First-principles data

1. half-Heusler TaFeSb, ε_biax = +1.6% in the (111) plane: MS1 strain-induced change in total energy 8.426 meV per atom, average of the two in-plane principal stresses (tension taken as positive) 4.946 GPa
2. scheelite SrWO4, -0.75% uniaxial deformation along [110]: PBEsol strain-induced change in total energy 0.255 meV per atom, applied uniaxial stress (σ > 0 for tension) -0.754 GPa
3. L12 Fe3Ga (space group Pm-3m), ε_biax = -1% in the (001) plane: PET-OMat-S (machine-learned potential) strain-induced change in total energy 0.762 meV per atom, average of the two in-plane principal stresses (tension taken as positive) -1.149 GPa
4. SiO2 (space group P6322), +2.4% uniaxial strain along [0001], other dimensions held: AM05 strain-induced change in total energy 6.390 meV per atom, applied uniaxial stress (σ > 0 for tension) 5.663 GPa
5. In2Al5As4P3 (space group R3m), +1% (0001) biaxial strain, out-of-plane dimension fixed: r2SCAN strain-induced change in total energy 2.639 meV per atom, average of the two in-plane principal stresses (tension taken as positive) 1.774 GPa
6. In4Al2NSbAs4 (space group Pm), +1% uniaxial deformation along [100]: PBE0-1/3 strain-induced change in total energy 0.724 meV per atom, applied uniaxial stress (σ > 0 for tension) 0.905 GPa
7. BeZnSeTe (space group Pmm2), +0.5% uniaxial deformation along [001]: PBEsol strain-induced change in total energy 0.078 meV per atom, applied uniaxial stress (σ > 0 for tension) 0.315 GPa
8. Hg2Zn3S5 (space group R3m), +2% uniaxial strain along [11-20], other dimensions held: r2SCAN strain-induced change in total energy 2.585 meV per atom, applied uniaxial stress (σ > 0 for tension) 1.854 GPa
9. Cu2SiS3 (space group Cmc21), +1% uniaxial deformation along [100]: r2SCAN strain-induced change in total energy 0.583 meV per atom, applied uniaxial stress (σ > 0 for tension) 1.073 GPa
10. CuAlTe2 (space group I-42d), +3% biaxial strain in the (100) plane, other dimensions held: r2SCAN+D3(BJ)-ATM strain-induced change in total energy 18.17 meV per atom, average of the two in-plane principal stresses (tension taken as positive) 3.356 GPa
11. Ag3Cd2BiO6 (space group C2/m), -3% (010) biaxial strain, out-of-plane dimension fixed: r2SCAN strain-induced change in total energy 27.54 meV per atom, average of the two in-plane principal stresses (tension taken as positive) -10.06 GPa
12. SrMoF6 (space group P312), +1.6% (11-20) biaxial strain, out-of-plane dimension fixed: r2SCAN (remark: doubtful: the cells may differ in a second way, such as a distortion that only some of them made, so their differences needn't come from the stated change) strain-induced change in total energy 0.024 meV per atom, average of the two in-plane principal stresses (tension taken as positive) 1.199 GPa